* H$_{2}$O(a) → OH(a) + H(a) on the Ru(0001) surface with a preadsorbed fluorine density of 11.8 atoms/nm², periodic surface cell of 1.02 square nanometres: r2SCAN+rVV10//rev-vdW-DF2 (remark: the same calculation in rev-vdW-DF2 missed its lab check on clean surfaces' barriers; the barrier may be too high, as the path starts above the reactants' lowest state) forward barrier E$_{a}$,fwd, referenced to the adsorbed reactant 2.55 eV, E$_{TS}$ − E(separately adsorbed products) 1.04 eV, E$_{a}$,app (from the gas-phase reactant) 1.01 eV, E$_{TS}$(covered) − E$_{TS}$(clean), both relative to the gas phase 0.88 eV
* reaction Rh(acac)(cod)* → Rh(acac)* + cod* on Rh(211) precovered with 5.6 Al per nm², 1.78 nm² cell, acac: acetylacetonate, cod: 1,5-cyclooctadiene: RPBE//rev-vdW-DF2 (remark: it may split as it lands) forward barrier E$_{a}$,fwd, referenced to the adsorbed reactant 0.75 eV
* reaction AlH(CH3)2* → Al(CH3)2* + H* on Al-terminated θ-CuAl2(001) precovered with 2.2 hfac per nm², 1.83 nm² cell, hfac: hexafluoroacetylacetonate: optB88-vdW//rev-vdW-DF2 (remark: the same calculation in rev-vdW-DF2 missed its lab check on clean surfaces' barriers; the layer rearranges into a lower form than its reference; the layer has a lower arrangement that the search missed; counts from the reactant's rearranged layer; the search may have missed a lower arrangement of the layer) forward barrier E$_{a}$,fwd, referenced to the adsorbed reactant 0.59 eV, E$_{TS}$ − E(separately adsorbed products) 0.30 eV
* the reaction Mo(CH2CHCH2)Cp(CO)2* → MoCp(CO)2* + CH2CHCH2* on Mo(110) precovered with 11.4 O per nm², 1.75 nm² cell: optB88-vdW//rev-vdW-DF2 (remark: the same calculation in rev-vdW-DF2 missed its lab check on clean surfaces' barriers; the layer rearranges into a higher form than its reference, and a lower one may exist; the layer has a lower arrangement that the search missed) forward barrier E$_{a}$,fwd, referenced to the adsorbed reactant 0.24 eV
* surface dissociation step TiI$_{2}$* + * → TiI* + I* on Si/Ti-terminated Ti$_{5}$Si$_{3}$(0001): rev-vdW-DF2 (remark: this method missed its lab check) forward barrier E$_{a}$,fwd, referenced to the adsorbed reactant 0.05 eV
* reaction Rh(CH2CHCH2)* → Rh* + CH2CHCH2* on Al/Rh-terminated RhAl(110) precovered with 3.0 Cl per nm², periodic surface cell of 1.01 square nanometres: r2SCAN+rVV10//rev-vdW-DF2 (remark: the same calculation in rev-vdW-DF2 missed its lab check on clean surfaces' barriers; the layer rearranges into a higher form than its reference, and a lower one may exist; DFT didn't follow the whole path) forward barrier E$_{a}$,fwd, referenced to the adsorbed reactant 1.13 eV
* splitting of Ni(CO)$_{4}$* into Ni(CO)$_{3}$* and CO* on the Ni$_{2}$Al$_{3}$(10$\bar{1}$1) surface with aluminum as the outermost layer: r2SCAN+rVV10//rev-vdW-DF2 (remark: the same calculation in rev-vdW-DF2 missed its lab check) forward barrier E$_{a}$,fwd, referenced to the adsorbed reactant 0.19 eV, E$_{a}$,app (from the gas-phase reactant) -2.27 eV
* BHOC(CF$_{3}$)(CHC(CF$_{3}$)(O))* → hfac* + BH* on Ir(100), hfac: hexafluoroacetylacetonate: r2SCAN+rVV10//rev-vdW-DF2 (remark: the same calculation in rev-vdW-DF2 missed its lab check) forward barrier E$_{a}$,fwd, referenced to the adsorbed reactant 0.63 eV